gallium interstitial in amorphous ZrO₂, charge state +3, averaged over the lowest-energy site in each cell by r²SCAN (remark: this method missed its lab check; a learned potential made the glass) => minimum interatomic distance to Ga 1.85 Å
single Ga interstitial in silicon-rich amorphous SiN:H with 13% H content, charge state +1, averaged over the lowest-energy site in each cell by r²SCAN (remark: this method missed its lab check; the glass is a bond-switching model) => minimum interatomic distance to Ga 1.99 Å